Computed values

Ge(100)-(2×1)-H with singly H-terminated dimer atoms, reaction Ge-H* + GaMe3 → Ge-GaMe2* + CH4 (ligand exchange on a hydrogen-ended surface), 1.28 nm² surface cell by transition-state theory on r²SCAN+rVV10 (remark: not checked against measurements) => log10 of the rate constant of crossing the barrier in s⁻¹ (from the adsorbed state, 300 °C) 4.9, log10 of the rate constant of crossing the barrier in s⁻¹ (from the adsorbed state, 400 °C) 6.0
β-Si₃N₄(0001) slab covered with 6.0 F/nm² and 6.0 NH/nm², etch step (*N)SiF3 + HF(g) + NH3(g) → *NH + NH3(g) + SiF4(g) (HF breaking the last Si-N back bond, with NH3 as the proton's relay; once the site has reacted with 2 HF), 1.50 nm² surface cell by transition-state theory on HSE06-D3(BJ)//r²SCAN+rVV10 (remark: r2SCAN+rVV10 missed its lab check on barriers; this method's largest rise lies between other states) => log10 of the rate constant of crossing the barrier in s⁻¹ (from an intermediate, 25 °C) -4.6, log10 of the rate constant of crossing the barrier in s⁻¹ (from an intermediate, 250 °C) 2.9, log10 of the rate constant of crossing the barrier in s⁻¹ (from an intermediate, 600 °C) 7.0